Computed values

PH₃/Si(111)-(2×2) adatom/rest-atom reconstruction (bare) (molecular adsorbate, areal density 0.65 nm⁻²) was studied in HSE06-D3//r2SCAN+rVV10 (remark: the same calculation in r2SCAN+rVV10 missed its lab check; the gap nearly closes, so it's sensitive to the cell and method), where its adsorption energy (negative if bound) equals -0.83 eV.
Rh(C₂H₄)₂(acac) adsorbed on Rh(211) precovered with 5.6 CH₃ per nm² (1.78 nm² cell, acac: acetylacetonate) was studied in rev-vdW-DF2 (remark: this method missed its lab check on clean surfaces), where its adsorption energy (negative if bound) equals -0.94 eV.
Within rev-vdW-DF2, CH3CH(CH3)OH adsorbed on Mo(110) precovered with 1.1 PhMe per nm² (surface cell area 1.75 nm²) (remark: this method missed its lab check on clean surfaces) is found to have an adsorption energy (negative if bound) of -0.91 eV.
the O₃ adsorption complex on clean Ru(101̄0) (molecular adsorbate, areal density 1.09 nm⁻²) was studied in r2SCAN+rVV10 (remark: this method missed its lab check; at best metastable, as a reacted form is lower in r2SCAN+rVV10), where its adsorption energy (negative if bound) equals -4.20 eV.
C₂H₅-precovered (3.7 nm⁻²), Al-terminated RuAl(100) with adsorbed RuCl₂(CO)₃ (surface cell area 1.07 nm²) was studied in optB88-vdW//rev-vdW-DF2 (remark: the same calculation in rev-vdW-DF2 missed its lab check on clean surfaces; the layer rearranges into a higher form than its reference, and a lower one may exist), where its adsorption energy (negative if bound) equals -3.73 eV.
Al(CH3CH(CH2)CH3)2(dmap) adsorbed on Al-terminated Ni2Al3(10-11) (dmap: 1-dimethylamino-2-propoxide) was studied in RPBE//rev-vdW-DF2 (remark: the same calculation in rev-vdW-DF2 missed its lab check), where its adsorption energy (negative if bound) equals -0.10 eV and its formation energy (against Al(s), CH4(g), H2O(g), NH3(g) and H2(g)) equals 10.84 eV.
Within RPBE//rev-vdW-DF2, Al(CH3CH(CH2)CH3)3 adsorbed on Al/Ni-terminated NiAl(110) precovered with 1.8 acac per nm² (1.64 nm² cell, acac: acetylacetonate) (remark: the same calculation in rev-vdW-DF2 missed its lab check on clean surfaces) is found to have an adsorption energy (negative if bound) of 1.82 eV.
Within rev-vdW-DF2, H₂ on Ir(111) with 7.8 preadsorbed NH per nm² (surface cell area 1.03 nm²) (remark: this method missed its lab check on clean surfaces; the layer rearranges into a lower form than its reference) is found to have an adsorption energy (negative if bound) of -0.11 eV and a change in adsorption energy from the clean surface (positive if weaker) of -0.07 eV.
single Cl atom on the (110) facet of CoAl terminated by both Al and Co, precovered with 6.6 Cl per square nanometre (surface cell area 0.91 nm²) was studied in RPBE//rev-vdW-DF2 (remark: the same calculation in rev-vdW-DF2 missed its lab check on clean surfaces), where its adsorption energy (negative if bound) equals -2.22 eV and its change in adsorption energy from the clean surface (positive if weaker) equals 1.02 eV.
MoF5 adsorbed on Si-terminated tetragonal MoSi2(112) precovered with 19.4 Mo per nm² (1.24 nm² cell) was studied in optB88-vdW//rev-vdW-DF2 (remark: the same calculation in rev-vdW-DF2 missed its lab check on clean surfaces; the surface itself rearranges; an adsorbed state may be short-lived; it may split as it lands), where its adsorption energy (negative if bound) equals -6.18 eV and its change in adsorption energy from the clean surface (positive if weaker) equals -3.30 eV.
EtSH adsorbed on β-Si3N4(10-10) with 4.5 NH2 and 4.5 NH per nm² (molecular adsorbate, areal density 0.76 nm⁻²) was studied in RPBE-D3//r2SCAN+rVV10 (remark: not checked against measurements), where its adsorption energy (negative if bound) equals -0.62 eV.
Within rev-vdW-DF2//r2SCAN+rVV10, C₂H₆ on clean monoclinic HfO₂(001) (molecular adsorbate, areal density 0.95 nm⁻²) (remark: the surface is metastable, as it has a lower form) is found to have an adsorption energy (negative if bound) of -0.28 eV.
Within rev-vdW-DF2, atomic Cl adsorbed on Co/Si-terminated CoSi(100) precovered with 1.9 (EtCp) per nm² (surface cell area 1.56 nm²) (remark: this method missed its lab check on clean surfaces) is found to have an adsorption energy (negative if bound) of -3.57 eV.
atomic I adsorbed on Si-terminated CoSi2(111) precovered with 2.7 Me-amd per nm² (1.49 nm² cell, Me-amd: N,N'-dimethylacetamidinate) was studied in RPBE//rev-vdW-DF2 (remark: the same calculation in rev-vdW-DF2 missed its lab check on clean surfaces; the layer rearranges into a lower form than its reference; the layer has a lower arrangement that the search missed), where its adsorption energy (negative if bound) equals -1.90 eV.
SiH4 adsorbed on Ru/Si-terminated CsCl-type RuSi(110) precovered with 12.3 F per nm² (0.97 nm² cell) was studied in optB88-vdW//rev-vdW-DF2 (remark: the same calculation in rev-vdW-DF2 missed its lab check on clean surfaces; the surface itself rearranges; the layer rearranges into a lower form than its reference; an adsorbed state may be short-lived; only a state on top of the layer, and a chemisorbed one may have been missed; it may split as it lands; the layer has a lower arrangement that the search missed; may include a further rebuilding of the surface), where its adsorption energy (negative if bound) equals -0.37 eV.
SiF₂ adsorbed on a Si-terminated ZrSi₂(021) slab (axes c < a < b) was studied in rev-vdW-DF2 (remark: this method missed its lab check), where its adsorption energy (negative if bound) equals -2.09 eV and its formation energy (against HF(g), SiH4(g) and H2(g)) equals -3.19 eV.